Calculated properties

Ca<sub>4</sub>FeO<sub>5</sub> (C2/m, monoclinic) was studied in r²SCAN+U, where its heat of formation equals -2.9 eV per atom.
KCd2AlTe4 (I-42m) was studied in r²SCAN+rVV10, where its volume equals 34 A^3/atom.
Within r²SCAN, Mn<sub>5</sub>Fe<sub>4</sub>As<sub>2</sub>Se<sub>5</sub> (C2/m, monoclinic) is found to have a calculated band gap E<sub>g</sub> of 0.0 eV.
The (110) surface of Ta<sub>6</sub>PtAl (Pm-3, cubic) was studied in r²SCAN, where its surface energy per unit area equals 2.7 J/m^2.
MoO<sub>2</sub>F<sub>2</sub> (R32, rhombohedral) was studied in r²SCAN, where its frequency of the highest optical mode at q = 0 neglecting LO–TO splitting equals 1011 cm⁻¹, its Raman shift of the strongest line from 700 to 1400 cm⁻¹ equals 870 cm⁻¹, its Raman scattering efficiency of the strongest peak in the 700–1400 cm⁻¹ range equals 1405.0 10⁻⁹ per cm and steradian, its peak area of the strongest Raman mode in the 700–1400 cm⁻¹ region normalized to the area of the entire spectrum equals 55 % and its total Raman dS/dΩ (non-LO modes, 700–1400 cm⁻¹) equals 1738.7 10⁻⁹ per cm and steradian.
The (111) surface of SmAcBe<sub>2</sub>O<sub>5</sub> (C2, monoclinic) was studied in r²SCAN, where its surface energy per unit area equals 1.2 J/m^2.
GaO (Aea2) was studied in r²SCAN, where its heat of formation equals -1.8 eV per atom.
Cu4CdZnO8 (F-43m) was studied in r²SCAN, where its cutoff MFP giving half of the total lattice thermal conductivity at 300 K by the BTE with the r2SCAN meta-GGA equals 78.6 nm and its 4-phonon to total scattering rate ratio for heat-carrying modes (phonon BTE, r2SCAN, 300 K) equals 3.8 %.
Within r²SCAN, for the best-conducting or the mean polarisation, Zn<sub>14</sub>Ta<sub>13</sub>S<sub>15</sub> (P-4m2, tetragonal) (wavelength: 555, thickness: 200) (remark: above a zero of ε1 at 1.26 eV that is too damped to count) is found to have an E<sub>pl</sub> of the lowest plasmon mode (best-conducting or average polarization) of 19.40 eV.
The (112) surface of Pd2Ga (Pnma) was studied in r²SCAN, where its work function φ equals 4.6 eV.
LiHoMgWN<sub>4</sub> (Pc, monoclinic) was studied in PBEsol, for one domain at 0 K, where its magnitude of the longitudinal piezoelectric coefficient d<sub>33</sub> along c equals 46.2 pC/N.
The (102) surface of TaWCN (Pmm2) was studied in r²SCAN, where its surface energy per unit area equals 3.5 J/m^2.
Ca<sub>2</sub>(O<sub>2</sub>)F<sub>2</sub> (P2<sub>1</sub>/m, monoclinic) was studied in r²SCAN+rVV10, where its density equals 3.29 g cm⁻³, its energy relative to competing phases equals -5 meV atom⁻¹ and its energy of cohesion equals 5.25 eV per atom.
Within Eliashberg theory (on r²SCAN's linear response, with PBEsol's spin-orbit correction), TaWB<sub>2</sub> (Imma, orthorhombic) (spin-orbit: if heavy) is found to have a r2SCAN superconducting transition temperature from isotropic Eliashberg theory including any spin-orbit correction of 3.4 K, an anisotropic Migdal–Eliashberg critical temperature T<sub>c</sub> (r²SCAN, SOC-corrected where applicable) of 3.6 K, an electron-phonon coupling constant λ of 0.57, an electron-phonon-coupling-weighted log-average phonon energy of 25.8 meV, an electronic heat capacity coefficient calculated with r2SCAN, after any correction for spin-orbit interaction of 5.13 mJ/(mol K²) and a clean-limit London penetration depth (r2SCAN, with any spin-orbit correction) of 48 nm.
HfN (P63/mmc) (wavelength: 1000, thickness: 10) was studied in r²SCAN, where its reflectivity difference ΔR between polarisations at λ = 1000 nm equals 20 points.
ordered Ga<sub>0.25</sub>Al<sub>0.75</sub>As (Pmn2<sub>1</sub>, orthorhombic) was studied in r²SCAN+rVV10, where its bulk elastic modulus equals 77 GPa.